Calculated properties

CdxMg1−xSiAs2 (x = 0.107) [I-42d, #122], random solid solution; r²SCAN; volume 23 Å³/atom